Calculated properties

indium gallium aluminum arsenide InGa2Al3As6 (Cm), -0.5% equibiaxial strain in (001); PET-OMat-S+D3(BJ) (machine-learned potential); mean atomic volume 23.6 Å³ per atom